Simulation summary

With HSE06+D3, we obtain for rhombohedral CO2 (R-3m) (at 3 GPa) (remark: doubtful: two programs disagree under rVV10) a change in volume of -20.00 %.
With DFT-r2SCAN, we obtain for tetragonal Nb2RuNiSn2 (I-42d) a density of 8.619 g/cm³, a mean distance to the nearest neighbour of 2.605 Å, a lattice constant a of 6.085 Å, a lattice constant c of 12.13 Å and a mean distance from the Nb site to its 4 nearest neighbours of 2.632 Å.